Computed values

1. monoclinic hafnium dioxide [P21/c, monoclinic], W interstitial, charge +1, spin 1/2, about C1 symmetry, nucleus: O with 3 Hf at 2.03 to 2.12 Å, 2.93 Å from the atom with the most spin: DD-PBE0 on HSE06 geometries ¹⁷O hyperfine coupling (Axx + Ayy + Azz)/3 -21.0 MHz, oxygen-17 anisotropic hyperfine constant b, defined by A∥ = a + 2b -4.07 MHz, CQ(¹⁷O) 0.91 MHz, integrated spin magnetization in the atom's Voronoi volume 0.038 electrons